DFT results

At the RPBE//rev-vdW-DF2 level, CCCCO(ads) → CCC(ads) + CO(ads) on Mo(110) shows a reaction barrier measured from the adsorbed reactant of 0.50 eV.
At the PBE0-D3(BJ)//ωB97X-D3(BJ) level, gaseous GaFCl2 (name: dichlorofluorogallium) shows a vertical IP of 11.96 eV.
At the vdW-DF2 level, Mo(NtBu)2(NMe2)2 adsorbed on W(110), with half a layer of O in threefold hollows (2×1) (coverage 0.59 per nm², intact) shows a shortest N_ads–W_surf bond distance of 2.42 angstrom.
According to LAK on r²SCAN geometries, an O atom (bonded to 1 In, 1 Ga and 1 Zn; 3.85 Å from the defect) at interstitial H (charge -1; as H on metal; nearest metals Zn at 1.8 Å, Zn at 2.0 Å, Ga at 2.0 Å, Ga at 2.8 Å and Zn at 3.1 Å) in amorphous InGaZnO4 (cooled at 3 K/ps) (remark: such values missed their lab check; a learned potential made the glass; usually not the lowest form at this charge) has a ¹⁷O NMR quadrupolar coupling parameter C_Q of 3.87 MHz.
According to r²SCAN+rVV10//rev-vdW-DF2, the reaction PO* → O* + P* on Ir(211) (remark: the same calculation in rev-vdW-DF2 missed its lab check) has a reaction barrier measured from the adsorbed reactant of 0.91 eV.
At the PBE0-D3(BJ) on r²SCAN+rVV10 geometries level, one triplet O2 molecule in a-SiO2 after densification (at one cell's bottleneck, in a ring of 9 Si and 9 O atoms, centred 2.08 Å from the nearest atom of the undisturbed glass, closest contact O to O 2.34 Å) (remark: not checked against measurements; the glass is a bond-switching model; the search can miss sites where the gas takes an electron or reacts; a lower path may be missing) shows an energy barrier for permeation from the gas phase to the highest saddle point on the most favourable path through the glass of 1.77 eV and a diffusion activation energy ED (maximum along the most favourable pathway through the glass, measured from the most stable site) of 1.70 eV.
At the rev-vdW-DF2 level, subsurface interstitial S under the Rh(111) surface (1.8 S atoms/nm², most stable site up to 2.15 Å deep) (remark: this method missed its lab check on pure metals; a host atom moved far off its site) shows a sulfur absorption energy from H2S gas with release of H2 gas (positive = endothermic) of 0.03 eV and an energy difference ΔE with respect to S at the surface adsorption site of 2.46 eV.
At the r²SCAN+rVV10 level, the reaction O-H* + MoCp2H2 → O-MoH(C5H5)2* + H2 (MoCp2H2 = bis(cyclopentadienyl)dihydridomolybdenum) on monoclinic ZrO2(-111), hydroxylated (4.5 bridging OH per nm²) (1.33 nm² cell) (remark: not checked against measurements) shows a reaction energy with the products still adsorbed, referenced to the separated reactants of -0.75 eV, a reaction energy to the fully separated products, referenced to the separated reactants of -0.58 eV and a gaseous product desorption energy of 0.17 eV.
At the PBEsol on rescaled r²SCAN geometries level, a free-standing 1.84 nm diameter [110] nanowire of IrAl (Pm-3m) (84 atoms per repeat, as Al42Ir42, 300 K, current along the wire) (remark: not checked against measurements; the k-mesh may miscount a channel) shows a ballistic conductance at E − EF = -0.2 eV of 12.1 G₀, a ballistic conductance at E − EF = -0.1 eV of 12.2 G₀, a ballistic conductance at E − EF = +0.1 eV of 12.5 G₀ and a ballistic conductance at E − EF = +0.2 eV of 12.9 G₀.
According to r²SCAN ΔSCF on r²SCAN+rVV10 geometries, a Mg atom (bonded to 6 C, and to 2 N of the surface) of intact adsorbed MgCp2 on amorphous Si3N4 with 4.3 NH2 and 4.3 NH per nm² (coverage 0.86 per nm²) (remark: its lab check passed, but had no case like this; one small patch, and a learned potential made the glass; the surface is metastable, as it has a lower form; partly dissociated, with a bond stretched by over 18%; its calibration, in a metal, may not carry over) has a BE(Mg 2p3/2) relative to E_vac of the surface prior to adsorption (single-line experimental calibration) of 54.24 eV.
At the r²SCAN on r²SCAN+rVV10 geometries level, a surface Ti atom (bonded to 5 N, and to N of the adsorbate; 0.2 Å above the adsorbate-free surface's top heavy atom) beside the adsorbed product of the step SiMe3(NMe2) → SiMe3* + NMe2* on bare (100) face of TiN (coverage 0.86 per nm²) (remark: the product may have lower forms) shows a Q_Bader of Ti (ground state) of 1.96 e and a final-state partial charge on Ti from Bader analysis, including the charge of the core hole of 1.58 e.
According to r²SCAN+rVV10, a free-standing (111) film of 3 cation layers cut from cubic P-43m HfO2 (bare, held to its symmetry) (remark: not checked against measurements; keeps its phase only while its symmetry is held) has a mean cation–anion bond length in cation layer 1 (numbered from the higher-vacuum-level side) of 2.171 angstrom, a mean cation–anion bond length in cation layer 2 (numbered from the higher-vacuum-level side) of 2.163 angstrom and a mean cation–anion bond length in cation layer 3 (numbered from the higher-vacuum-level side) of 2.172 angstrom.
According to r²SCAN+rVV10 on rescaled rev-vdW-DF2 geometries, outward diffusion of H at the Al-terminated RuAl(100) surface (the most weakly bound atom of an adsorbed layer of 9.8 H atoms/nm² (7 per cell), with the others left on the surface, from its most stable site up to 2.15 Å deep to that on the surface) (remark: not checked against measurements) has an overall energy barrier without zero-point correction of 0.22 eV.
According to rev-vdW-DF2, the dissociation of adsorbed CFCO into adsorbed CCO and F on Cu(111) has a r(C···F) of the scissile bond in the transition structure of 1.78 angstrom, a ν_imag of the transition state (magnitude, slab frozen) of 393 cm-1, a net Bader charge of the adsorbate at the transition state of -0.76 e and a zero-point vibrational energy correction to the forward reaction barrier of -0.02 eV.
At the r²SCAN on r²SCAN+rVV10 geometries level, a Hf atom (bonded to 4 I, and to 2 Si of the surface) of intact adsorbed HfI4 on Si(100)-p(2×2) (clean, buckled dimers) (coverage 0.85 per nm²) shows a Q_Bader of Hf (ground state) of 1.78 e.
According to r2SCAN, Al at the [0001] Σ13 (31-40) symmetric tilt grain boundary in hcp Ru (substituting for Ru 0.6 Å from the boundary plane, one solute atom per 0.83 nm²) (remark: this method missed its lab check) has a segregation energy ΔE_seg from a bulk Ru substitutional site (negative if bound) of -0.74 eV.